First-principles data

We ran r²SCAN+rVV10 on the reaction OH* + MeOH → OMe* + H2O (surface group's replacement) on hydroxylated m-HfO2(-111) (2.3 terminal OH nm⁻², 2.3 bridging OH nm⁻²) (1.31 nm² cell) and found that its length of the newly formed Hf–O bond in the product is 2.17 Å.